gas-phase reaction Si(CH3)3(N(CH3)2) + Si(OH)(NH2)3 → Si(CH3)3(OSi(NH2)3) + HN(CH3)2, second reactant: a molecular model of a silanol on nitride; surface modeled: silicon nitride
functional: ωB97X-D3(BJ)
reaction entropy at 298 K and 1 bar: -12.6 J/(mol K)
zero-point contribution to the reaction enthalpy: 3.6 kJ/mol

TaF$_5$ + SiHCl$_3$ → Ta(SiCl$_3$)F$_4$ + HF (silylation, gas phase)
functional: ωB97X-D3(BJ)
reaction entropy at 298 K and 1 bar: -9.0 J/(mol K)
zero-point contribution to the reaction enthalpy: -2.5 kJ/mol

the gas-phase abstraction Al(CH3)3 + OH → Al(CH2)(CH3)2 + H2O
functional: ωB97X-D3(BJ)
reaction entropy at 298 K and 1 bar: 13.7 J/(mol K)
zero-point contribution to the reaction enthalpy: 1.1 kJ/mol

ligand redistribution TaI$_5$(g) + BH$_3$(g) → TaHI$_4$(g) + BH$_2$I(g)
functional: ωB97X-D3(BJ)
reaction entropy at 298 K and 1 bar: 30.1 J/(mol K)
zero-point contribution to the reaction enthalpy: 3.1 kJ/mol

gas-phase abstraction reaction of Al(C$_2$H$_5$)$_3$ with OH to give Al(CH$_3$CH)(C$_2$H$_5$)$_2$ and H$_2$O
functional: ωB97X-D3(BJ)
reaction entropy at 298 K and 1 bar: 15.1 J/(mol K)
zero-point contribution to the reaction enthalpy: 0.7 kJ/mol

gas-phase reaction MoOF4 + cyclo[OSiH2OSiH2OSiH2] → MoO(OSiH2OSiH2OSiH2F)F3, second reactant: a molecular model of a siloxane ring of three Si; surface modeled: silica
functional: ωB97X-D3(BJ)
remark: the new group bends back onto the metal, which a surface may not allow
reaction entropy at 298 K and 1 bar: -152.9 J/(mol K)
zero-point contribution to the reaction enthalpy: 3.6 kJ/mol

gas-phase abstraction from SiHF$_3$ by atomic hydrogen to form SiF$_3$ and H$_2$
functional: ωB97X-D3(BJ)
reaction entropy at 298 K and 1 bar: 21.0 J/(mol K)
zero-point contribution to the reaction enthalpy: 1.3 kJ/mol

the gas-phase ligand exchange PtCl2(CO)2 + AlH(CH3)2 → PtHCl(CO)2 + Al(CH3)2Cl
functional: ωB97X-D3(BJ)
reaction entropy at 298 K and 1 bar: 13.8 J/(mol K)
zero-point contribution to the reaction enthalpy: 5.3 kJ/mol